Within LAK with a full core hole on r²SCAN geometries, an O atom (neighbours Ga at 1.93 Å (which has 5 O), Zn at 1.94 Å (4 O), Zn at 2.13 Å (5 O), In at 2.16 Å (6 O)) in non-crystalline InGaZnO4 (quenched structure 6, no defects, broadening of 1 eV, energy axis shifted so the ZnO peak matches experiment) (remark: such values missed their lab check; a learned potential made the glass) is found to have an onset of the O K-edge absorption (where the cross-section reaches 0.25 Mb) of 532.15 eV, a centroid of the O K-edge absorption (over 528 to 548 eV) of 538.81 eV, a peak energy of the O K-edge absorption (1st of 3 peaks) of 534.5 eV, a peak energy of the O K-edge absorption (2nd of 3 peaks) of 539.9 eV and a peak energy of the O K-edge absorption (3rd of 3 peaks) of 543.4 eV.